Calculated properties

The band of the bend of OH bonded to Si (the highest in wavenumber of 3 such; one mode per cell) at the reacting site before the step O-H* + O-Hf(OH)3* → (O)2Hf(OH)2* + H2O (earlier: HfCl4 binds at O-H and loses Cl as HCl, then H2O replaces the grafted group's Cl with OH, releasing HCl (three times)) on a-SiO$_{2}$ surface at a coverage of 4.1 OH/nm² (1.5 nm² per periodic cell) was studied in GGA-PBEsol (remark: not checked against measurements; one small patch, and a learned potential made the glass), where its surface-normal component of the infrared intensity per cell equals 27 km/mol.
Within HSE06, Al on Hf's site next to interstitial Li in monoclinic HfO2 (P21/c) (charge +1, spin 1/2, about C1 symmetry, nucleus: Hf with 7 O at 2.06 to 2.21 Å, 3.19 Å from the atom with the most spin) is found to have a spin density integrated over the atom's Voronoi cell of -0.005 electrons and a d-orbital spin population in the atom's PAW sphere of -0.004 electrons.
Within r2SCAN on HSE06 geometries, Cl on O's site next to Ta on Zr's site in monoclinic ZrO2 (P21/c) (charge +1, spin 1/2, on the O site with 3 Zr at a mean 2.09 Å, about C1 symmetry, nucleus: Zr with 7 O at 2.04 to 2.25 Å, 3.34 Å from the atom with the most spin) is found to have a spin density integrated over the atom's Voronoi cell of 0.018 electrons.
An O atom (bonded to 2 Ga and 1 Zn; 2.86 Å from the defect) at interstitial H (charge -1; as H on metal; nearest metals Zn at 1.7 Å, Zn at 1.8 Å, Zn at 2.9 Å, Zn at 3.0 Å and Ga at 3.1 Å) in gallium zinc oxide (amorphous, 1 Ga per 5 Zn) was studied in LAK on r2SCAN geometries (remark: such values missed their lab check; a learned potential made the glass; usually not the lowest form at this charge), where its ¹⁷O quadrupolar coupling constant C_Q equals 5.02 MHz.
Within r2SCAN+rVV10//rev-vdW-DF2, the reaction chd* → cyclo[CH2CHCHCHCHCH]* + H* on Ru(0001) precovered with 11.8 H per nm² (1.02 nm² cell, chd: 1,3-cyclohexadiene) (remark: the same calculation in rev-vdW-DF2 missed its lab check on clean surfaces' barriers; any barrier to entering the layer is left out) is found to have an E$_{TS}$ relative to the gas-phase reactant of -1.81 eV.
a single Hf adatom on the Ag(100) surface was studied in transition-state theory on PBEsol with r2SCAN+rVV10's prefactor (remark: the same calculation in r2SCAN+rVV10 missed its lab check on barriers; the prefactor is assumed, and may be tenfold off), where its exchange frequency per pathway with a surface atom at 25 °C equals 1.5e+06 s⁻¹, its exchange frequency per pathway with a surface atom at 100 °C equals 2.5e+07 s⁻¹, its exchange frequency per pathway with a surface atom at 250 °C equals 6.4e+08 s⁻¹ and its exchange frequency per pathway with a surface atom at 400 °C equals 3.9e+09 s⁻¹.
The band of the rock of CH3 bonded to N (mixed with the antisymmetric N-C stretch of CH3 bonded to N; the 3rd highest in wavenumber of 3 such; 6 modes per cell) at the reacting site after the step N-H* + Hf(NMe2)4 → N-Hf(NMe2)3* + HNMe2 on β-Si$_{3}$N$_{4}$(10-10) (NH$_{2}$: 4.5 nm⁻², NH: 4.5 nm⁻²) (1.3 nm² per periodic cell) was studied in r2SCAN+rVV10 (remark: not checked against measurements; the product may have lower forms), where its surface-normal component of the infrared intensity per cell equals 6.9 km/mol.
Within r²SCAN, a vacant oxygen site paired with a sulfur atom occupying an oxygen lattice site (Va$_{O}$–S$_{O}$) in beta-Ga$_{2}$O$_{3}$ (C2/m) (O sites: CN = 3 to Ga, d$_{avg}$ = 1.91 Å, and CN = 3 to Ga, d$_{avg}$ = 1.91 Å, M = 1 μB (q = +1), 0 μB (q = 0), metastable at q = 0) (remark: one charge is never the lowest (negative U); such barriers missed their lab check, and real ones can be far lower) is found to have a classical electron trapping barrier from configuration-coordinate potential energy curves, defect charge +1 before capture of 0.01 eV and a Marcus barrier for conduction-band electron capture by the +1 charge state of 0.02 eV.
Within r2SCAN on HSE06 geometries, a manganese atom occupying a gallium lattice site paired with an arsenic atom occupying a nitrogen lattice site (Mn$_{Ga}$–As$_{N}$) in wurtzite GaN (charge +1, spin 3/2, about Cs symmetry, nucleus: N with 1 Mn at 1.90 Å and 3 Ga at 1.98 Å, 1.9 Å from the atom with the most spin) (remark: in a test radical the isotropic part was over 25% off the all-electron value) is found to have a ¹⁴N isotropic hyperfine coupling constant of -2.61 MHz and a nitrogen-14 anisotropic hyperfine parameter (A∥ − a)/2 of -2.02 MHz.
Within GGA-PBEsol, the band of the bend of CH bonded to two C (mixed with the C-C stretch of CH bonded to two C; antisymmetric deformation of CH3 bonded to C; the highest in wavenumber of 7 such; one mode per cell) at the reacting site after the step O-H* + Hf(MeCp)2Me(OMe) → O-Hf(MeCp)2(OMe)* + CH4 on hydroxylated α-Al2O3(0001), with 15.3 bridging OH per nm² (1.4 nm² cell) (remark: such values missed their lab check in r2SCAN+rVV10; the product may have lower forms) is found to have a harmonic vibrational frequency of 1379 cm⁻¹.
A fluorine atom occupying an oxygen lattice site paired with an aluminum atom occupying a silicon lattice site (F$_{O}$–Al$_{Si}$) in zircon-type HfSiO$_{4}$ (charge +1, spin 1/2, about C1 symmetry, nucleus: O with 1 Si at 1.63 Å and 2 Hf at 2.11 to 2.31 Å, 2.76 Å from the atom with the most spin) was studied in PBEsol on HSE06 geometries, where its ¹⁷O Fermi contact term equals -2.44 MHz, its ¹⁷O dipolar hyperfine coupling T (A∥ = a$_{iso}$ + 2T) equals -7.31 MHz, its ¹⁷O quadrupolar coupling constant C$_{Q}$ equals 2.27 MHz and its spin density integrated over the atom's Voronoi cell equals 0.045 electrons.
the transfer of one hydrogen atom from Ni(CH$_{2}$CHCH$_{2}$)$_{2}$* to the surface, leaving Ni(CH$_{2}$CHCH$_{2}$)(CH$_{2}$CHCH)*, on Cl-modified NiSi(111) (Ni/Si-terminated, 5.2 preadsorbed Cl/nm²) (slab cell with a surface area of 1.16 nm²) was studied in r2SCAN+rVV10//rev-vdW-DF2 (remark: the same calculation in rev-vdW-DF2 missed its lab check on clean surfaces' barriers; the barrier may be too high, as the path starts above the reactants' lowest state; the layer rearranges into a higher form than its reference, and a lower one may exist; the search may have missed a lower arrangement of the layer), where its E$_{TS}$ relative to the gas-phase reactant equals -0.69 eV.
HN(CH3)2 adsorbed on Al/Cu-terminated θ-CuAl2(101) was studied in RPBE//rev-vdW-DF2 (remark: the same calculation in rev-vdW-DF2 missed its lab check), where its adsorption energy ΔE$_{ads}$ (exothermic negative) equals -0.45 eV and its formation energy relative to CH$_{4}$(g), NH$_{3}$(g) and H$_{2}$(g) equals 1.74 eV.
Within LAK on r2SCAN geometries, an O atom (neighbours Ga at 1.86 Å (which has 4 O), Zn at 2.08 Å (4 O), In at 2.22 Å (4 O), In at 2.31 Å (6 O); 4.06 Å from the defect) at an O vacancy holding one H (charge 0; as H on metal; the missing O was bonded to 1 In and 3 Zn; nearest metals Zn at 1.8 Å, Zn at 2.3 Å, Zn at 2.3 Å, In at 3.1 Å and Zn at 3.6 Å) in a-InGaZnO (In:Ga:Zn = 2:1:2) (remark: a learned potential made the glass; this form is never the stable one in HSE06) is found to have a s contribution to the local spin moment in the PAW sphere of 0.005 electrons and a p component of the local spin magnetization in the PAW sphere of 0.054 electrons.
A ruthenium atom occupying a titanium lattice site (Ru$_{Ti}$) in rutile TiO$_{2}$ (P4$_{2}$/mnm) (spin magnetic moments of 3 and 2 μB in charge states +1 and 0, respectively, metastable in charge state +1) was studied in HSE06 + one-dimensional multiphonon theory (remark: depends on the cell's size; from an extrapolated curve; other routes probably dominate; depends on where the coupling is taken; such values missed their lab check badly, and real capture can be far faster), where its direct nonradiative multiphonon electron capture cross section at T = 300 K, initial charge state +1 equals 1.7e-19 cm², its direct nonradiative multiphonon electron capture cross section at T = 150 K, initial charge state +1 equals 9e-20 cm², its direct nonradiative multiphonon electron capture cross section at T = 450 K, initial charge state +1 equals 4e-19 cm², its C$_{n}$ (300 K, direct multiphonon capture, defect charge q = +1 before capture) equals 2.2e-12 cm³/s and its local Arrhenius activation energy of the electron-capture cross-section σ$_{n}$ at about 300 K, trap charge +1 before capture equals 0.04 eV.
O_i point defect near the interface of a-Al$_{2}$O$_{3}$ on a-SiO$_{2}$ (interface 2, 0.5 Å into a-Al$_{2}$O$_{3}$, charge +1: bonded to 1 O + 1 Si, charge -2: bonded to 1 Al + 1 Si) was studied in HSE06 (remark: one site in one model; the defect moves or rebonds away from this site), where its net spin magnetic moment in charge state -1 equals 1 μB, its shortest interatomic distance from the O atom to a bonded neighbour, Si, charge state -1 equals 1.614 angstrom, its IAO charge of the O atom, charge state -1 equals -0.76 e and its peak single-atom spin from Hirshfeld population analysis, on O, in the -1 charge state equals 0.53 μB.
The band of the bend of GeH bonded to three Ge (2 modes per cell) beside the reacting site before the step SiH4(g) → SiH3* + H* (at two bonded surface atoms (bare Ge and bare Ge)) on otherwise H-terminated Ge(110) (1.4 nm² per periodic cell) was studied in rev-vdW-DF2, where its intensity-weighted mean harmonic frequency equals 547 cm⁻¹.
An iodine atom occupying an arsenic lattice site (I$_{As}$) in luzonite-type Ga$_{0.75}$Al$_{0.25}$As (alloy with an ordered atomic arrangement) was studied in HSE06, where its ε(0/+2) − E$_{v}$ equals 1.44 eV and its E$_{c}$ − ε(0/+2) equals 0.23 eV.
the reaction NiCl2* → NiCl* + Cl* on Ni-terminated δ-Ni2Si(100) (axes b < a < c) precovered with 5.7 Cl per nm² (slab cell with a surface area of 1.05 nm²) was studied in harmonic transition-state theory on optB88-vdW//rev-vdW-DF2 (remark: the same calculation in rev-vdW-DF2 missed its lab check on clean surfaces' barriers; an adsorbed state may be short-lived; it may split as it lands; the saddle has no imaginary mode on a rigid slab), where its log10 k$_{fwd}$ (s⁻¹) at 200 °C equals 5.3, its log10 k$_{fwd}$ (s⁻¹) at 300 °C equals 6.6 and its log10 k$_{fwd}$ (s⁻¹) at 400 °C equals 7.4.
the homogeneous gas-phase protolytic reaction between Al(CH$_{3}$)$_{2}$I and HI producing Al(CH$_{3}$)I$_{2}$ and CH$_{4}$ was studied in ωB97M-V//ωB97X-D3(BJ) (remark: this method missed its lab check on activation energies), where its H(TS) − H(separated reactants) at 298 K on the singlet (S = 0) surface equals 18.2 kJ mol⁻¹.
A C atom (in C2H4; bonded to 2 H and C, and to Si of the surface) of reacted C2H4 (turned into C3H7 (with CH3 from the slab, on Si)) on CH$_{3}$-terminated Si(111) (one CH$_{3}$ per surface Si atom) (at a coverage of 0.87/nm²) was studied in HSE06 ΔSCF on r2SCAN+rVV10 geometries (remark: not checked against measurements; other products may be lower), where its C 1s core-level shift with respect to C bound to 2 H and another C in gaseous C$_{2}$H$_{4}$ equals -2.81 eV.
Within HISS, a near-interface oxygen vacancy in the Al$_{2}$O$_{3}$/In-terminated InP(001) stack (3.5 Å into the amorphous Al2O3 from interface 1, the upper cation-terminated (001) face of InP against Al2O3, at a site bonded to 3 Al, Fermi level at the VBM of InP, against O2 molecules) (remark: one site in one model; includes a wider rearrangement of the stack; a lower structure may be missing; not checked against measurements) is found to have an E$_{form}$(q = +2) of 3.37 eV.
A surface O atom (bonded to H and 2 Zn; accepting an H bond from O; 0.2 Å above the adsorbate-free surface's top heavy atom) beside intact adsorbed SiF4 on hydroxyl-terminated wurtzite ZnO(0001) with bridging OH at a surface density of 5.6 nm⁻² (at a coverage of 0.92/nm²) was studied in HSE06 ΔSCF on r2SCAN+rVV10 geometries (remark: its lab check passed, but had no case like this; the slab has an unscreened polarization field; the slab's own field lowers the top's lines by roughly 0.2 eV against the substrate's; a bond of the surface opens), where its binding energy E$_{b}$ of the oxygen 1s level with respect to the vacuum level of the surface without adsorbates (calibrated to one measured line) equals 534.59 eV and its oxygen 1s core-electron binding energy shift (ΔCEBE) from the same level in the substrate equals 1.48 eV.
the reaction Ir(cod)(Cp)* → Ir(cyclo[CCH2CH2CHCHCH2CH2CH])(Cp)* + H* on Ir(211) precovered with 7.7 CO per nm² (1.82 nm² cell, cod: 1,5-cyclooctadiene) was studied in harmonic transition-state theory on r2SCAN+rVV10//rev-vdW-DF2 (remark: the same calculation in rev-vdW-DF2 missed its lab check on clean surfaces' barriers; any barrier to entering the layer is left out; may be too fast, as any rise to the separated fragments isn't counted), where its log10(reaction probability per collision from the gas) at 300 °C, site blocking by the layer ignored equals 0.0.
Within rev-vdW-DF2 on r2SCAN+rVV10 geometries, the reaction Ca-O + NH3 → Ca-NH2 + H-O of one molecule with one Ca-O bond in CaMgSi$_{2}$O$_{6}$ with an amorphous structure (a single representative Ca–O bond, 2.44 Å, whose attacked Ca has 5 O nearest neighbours and whose leaving O has 1 Si, 1 Mg and 2 Ca at angles of 90°, 95° and 123° to it) (remark: barely checked against measurements; a learned potential made the glass; other bonds change too; probably about 0.2 eV too low, to judge by coupled cluster on molecules; the search is unsure in glasses with a metal; a higher saddle may lie on the way) is found to have a ΔE‡ (relative to the separated gas molecule and glass) of 2.30 eV and an activation energy relative to the molecule's lowest-energy state next to the bond of 1.80 eV.
Within RPBE//r2SCAN+rVV10, the etch step *OH + *OH → *O + H2O(g) (H2O forming from OH and a neighbouring OH; once the site has reacted with 2 HCl) on clean bixbyite-type Y$_{2}$O$_{3}$(111) (A$_{cell}$ = 1.94 nm²) (remark: not checked against measurements; a better way to the gas may need less; the initial surface may have a lower form; the saddle may be that of another motion) is found to have an overall energy barrier (largest increase from any state to a subsequent one, including desorption) of 2.71 eV.
bare W(110) following iodine adsorption, 4.7 × 10¹⁴ cm⁻² I added (0.85 nm² slab cell) was studied in r2SCAN+rVV10 (remark: from a provisional projection), where its ICOHP(I-W), mean for added I bonded to 3 W equals -1.89 eV and its average covalent bond order ICOBI between I and W for newly added I bonded to 3 W equals 0.34.
Within r²SCAN, an O atom (bonded to 1 In and 2 Ga; 2.17 Å from the defect) at an O vacancy (charge +2; the missing O was bonded to 1 In and 3 Ga; nearest metals Ga at 2.2 Å, Ga at 2.3 Å, Ga at 2.3 Å, In at 2.7 Å and Ga at 3.0 Å) in indium gallium oxide (amorphous, 1 In per 1 Ga) (remark: not checked against measurements; a learned potential made the glass; without the cell's charged background, about 0.2 eV higher per unit of positive charge; with the core hole its sign may differ) is found to have an O 1s BE shift (initial state only) vs. mean O BE of the defect-free film of 0.47 eV and a change in the atom's initial-state O 1s binding energy on introducing the defect of 0.80 eV.
Within r2SCAN on HSE06 geometries, an yttrium atom occupying a lanthanum lattice site (Y$_{La}$) in hexagonal La$_{2}$O$_{3}$ (P-3m1) (charge +1, spin 1/2, about C1 symmetry, nucleus: O with 1 Y at 2.26 Å and 3 La at 2.38 to 2.52 Å, 2.96 Å from the atom with the most spin) (remark: in a test radical the isotropic part was over 25% off the all-electron value) is found to have a ¹⁷O Fermi contact term of -11.9 MHz and a ¹⁷O dipolar hyperfine coupling T (A∥ = a$_{iso}$ + 2T) of -13.6 MHz.
Within PW6B95-D3(BJ) on a saddle from the learned potential OrbMol-v2, the gas-phase ligand exchange Ga(C2H5)3 + In(CH3)3 → Ga(C2H5)2(CH3) + In(C2H5)(CH3)2 (remark: not checked against measurements; DFT didn't confirm this saddle) is found to have a singlet TS electronic energy with respect to the isolated reactants of -46.4 kJ mol⁻¹.
An O atom (neighbours Zn at 1.89 Å (which has 3 O), Zn at 1.95 Å (4 O), Zn at 1.97 Å (5 O), In at 2.14 Å (5 O); 2.17 Å from the defect) at an O vacancy (charge 0; the missing O was bonded to 1 In and 3 Zn; nearest metals In at 1.7 Å, Zn at 1.8 Å, Zn at 2.1 Å, Zn at 2.5 Å and In at 3.3 Å) in indium zinc oxide (amorphous, 1 In per 3 Zn) was studied in LAK ΔSCF on r2SCAN geometries (remark: not checked against measurements; a learned potential made the glass; it may ionize in a larger cell), where its ΔE$_{B}$(O 1s) with respect to the pristine-film O average equals -0.03 eV.
Within r²SCAN, an In atom (bonded to 5 O; to 4 O without the defect; 1.75 Å from the defect) at an O vacancy (charge +2; the missing O was bonded to 2 In and 1 Ga; nearest metals In at 1.7 Å, Ga at 2.1 Å, In at 2.5 Å, Ga at 2.8 Å and Zn at 3.0 Å) in a-InGaZnO (In:Ga:Zn = 2:3:1) (remark: not checked against measurements; a learned potential made the glass; includes a lasting rearrangement of the glass; without the cell's charged background, about 0.2 eV higher per unit of positive charge; with the core hole its sign may differ) is found to have an In 1s BE shift (initial state only) vs. mean In BE of the defect-free film of 0.70 eV and a change in the atom's initial-state In 1s binding energy on introducing the defect of 0.73 eV.